[r2SCAN+SOC] WAl (space group P4/nmm), (001) surface, 11.6 Å film: surface energy γ = 1.3 J m⁻²
[DFT-HSE06] RbLi₂InCl₆ (space group No. 148): cell parameter a = 6.457 angstrom, lattice parameter c = 23.55 angstrom, ρ = 2.501 g/cm³, ⟨d_NN⟩ = 2.607 angstrom, min. internuclear distance = 2.527 angstrom
[DFT-r2SCAN] ordered Ga₀.₇₅Al₀.₂₅P₀.₅As₀.₅ (space group No. 42), Si replacing P (Si_{P}), 1 out of 8: cell parameter a = 7.887 angstrom, b-axis length = 7.853 angstrom, lattice parameter c = 11.19 angstrom, average distance from the impurity site to the 4 nearest atoms = 2.400 angstrom, change in cell volume per atom = 0.670 %
[HSEsol] La₂YPt₄Ga₃ (space group No. 21): near-Fermi-level density of states (DOS, window half-width ≈ 0.4 eV) = 0.482 states/eV per atom
[DFT-r2SCAN] Co₃Cu₄ (space group No. 44): mean atomic volume = 11 Å^3/atom
[DFT-HSE06] BaCaZn (space group No. 12), (010) surface, t_film = 8.9 Å: calculated band gap E_g = 0.0 eV
[DFT-PBEsol] Nb₃V₄Sn₂ (space group No. 164), (112̄0) surface, t_film = 4.5 Å: surface energy γ = 2.0 J m⁻²
[DFT-HSE06] SrMgCu₂Zn₂ (space group No. 164), (112̄0) surface, t_film = 6.4 Å: calculated band gap E_g = 0.0 eV